Simulation summary

Compound	Symmetry	Case	Functional	Calculated smallest direct gap [eV]
trigonal S (sulphur)	P3221, trigonal	uniaxial strain ∥ [0001]: +1.5%, transverse dimensions constant	RS-DDH	3.757
C5H6N2O4	P-1	-	DD-RSH-CAM	7.594